Calculated properties

When a surface Al atom (bonded to 3 O, and to C and Co of the adsorbate; 0.5 Å above the adsorbate-free surface's top heavy atom) beside intact adsorbed dicobalt hexacarbonyl tert-butylacetylene on clean α-Al2O3(0001) surface (surface coverage 0.73 nm⁻²) is calculated with HSE06 ΔSCF on r²SCAN+rVV10 geometries (remark: its lab check passed, but had no case like this; its calibration, in a metal, may not carry over; a bond of the surface opens), the core-level Al 2p3/2 binding energy (from the vacuum level of the adsorbate-free surface, calibrated to one measured line) is 79.17 eV.
We ran r²SCAN ΔSCF on r²SCAN+rVV10 geometries on a surface Al atom (bonded to 7 Al, and to C of the adsorbate; 0.2 Å above the adsorbate-free surface's top heavy atom) beside intact adsorbed CO2 on bare Al(111) (coverage 0.91 per nm²) (remark: its lab check passed, but had no case like this; at best metastable, as a reacted form is lower) and found that its core-level Al 2p3/2 binding energy (from the Fermi level, calibrated to one measured line) is 72.64 eV, its core-level Al 2p3/2 binding-energy shift (relative to the substrate's own line) is -0.01 eV, its initial-state part of the Al 2p3/2 shift (relative to the substrate's own line) is -0.05 eV and its final-state (screening) part of the Al 2p3/2 shift (relative to the substrate's own line) is 0.04 eV.
When a surface Al atom (bonded to F and 3 N; 1.7 Å below the adsorbate-free surface's top heavy atom) beside intact adsorbed SiH4 on (0001) surface of AlN with three fluorine atoms for every four outermost aluminum atoms (surface coverage 1.00 nm⁻²) is calculated with HSE06 ΔSCF on r²SCAN+rVV10 geometries (remark: its lab check passed, but had no case like this; the slab has an unscreened polarization field; the slab's own field lowers the top's lines by roughly 0.55 eV against the substrate's; its calibration, in a metal, may not carry over; a bond of the surface opens), the core-level Al 2p3/2 binding energy (from the vacuum level of the adsorbate-free surface, calibrated to one measured line) is 79.75 eV.